Simulation summary

I$_3$SrTl in Cmcm by r2SCAN+SOC -> E$_g$ (r2SCAN+SOC) 3.29 eV
C12H8Ag2N8O6 in C2/c by r2SCAN+SOC -> E$_g$ (r2SCAN+SOC) 1.36 eV